Computed values

monoclinic ordered Ti5Ta0.5Nb0.5 (C2/m) | r2SCAN | volume: 17 Å³ per atom
tetragonal SrMnZnP (P4/nmm) | PBEsol | volume: 20 Å³ per atom